DFT results

Within HSE, Al5Cu4Rh (C2/m) (+4.5% (010) biaxial strain) is found to have a density of states within about 0.2 eV of the Fermi level of 0.237 states/eV per atom, an energy relative to the unstrained cell of 38.05 meV/atom and a mean in-plane stress, positive in tension of 8.342 GPa.